r²SCAN predicts that a neutral Rh vacancy in TiRhCu4 in F-43m (24-atom cell, from the pure elements) has a formation energy of 2.58 eV.
PBEsol gives a neutral Mn-site vacancy (4-fold site) in YMn7O12 (yttrium manganese oxide) in No. 204 (supercell size: 40 atoms, reference: pure elements) (remark: not the ground state) a formation energy of 1.63 eV.
r²SCAN predicts that a neutral Li interstitial in K2MgCoH6 in P-3 (30-atom cell, from the pure elements) has a formation energy of 0.89 eV.
PET-MAD-S 1.6 (machine-learned potential) predicts that a neutral vanadium-site vacancy in Ta2Nb3VC3 (tantalum niobium vanadium carbide) in No. 156 (supercell size: 36 atoms, reference: pure elements) has a formation energy of 4.59 eV.
r²SCAN gives a neutral K-site vacancy in Rb2KNbO4 (rubidium potassium niobium oxide) in No. 121 (supercell size: 40 atoms, reference: pure elements) a formation energy of 4.09 eV.
r²SCAN predicts that a neutral Ba-site vacancy in BaVO2H in No. 123 (supercell size: 30 atoms, reference: pure elements) has a formation energy of 4.91 eV.
HSE06 gives a neutral Ir-on-Sc antisite in Sc2IrBiO8 (scandium iridium bismuth oxide) in No. 65 (supercell size: 24 atoms, reference: pure elements) (remark: not the ground state; doubtful: it includes the strain energy of another functional's geometry) a formation energy of 8.03 eV.
PBEsol predicts that a neutral In vacancy (site 2 of 4) in In2AlN3 in P3m1 (36-atom cell, from the pure elements) has a formation energy of 6.42 eV.